Calculated properties

LiNbO3-type LiTaO₃, B-for-O substitution (B(O)) by DD-RSH-CAM → minimum B–Ta interatomic distance in charge state -3 2.07 Å, off-center displacement of B (charge state -3) 0.81 Å